{"compound": "gas-phase protolysis Rh(EtCp)(chd) + N2H4 → Rh(NH2NH)(chd) + EtCpH", "system": "EtCpH: 1-ethylcyclopentadiene, chd: 1,3-cyclohexadiene", "method": "ωB97X-D3(BJ)", "distance between the newly bonded Rh and N atoms in the first product [angstrom]": 1.99, "Mayer bond order (MBO) of the newly formed Rh–N bond in the first product": 1.22, "net atomic charge of Rh in the first product by Hirshfeld partitioning [e]": 0.24, "H–C internuclear separation for the new bond in the second-listed product [angstrom]": 1.11, "MBO of the newly formed H–C bond in product 2": 0.92}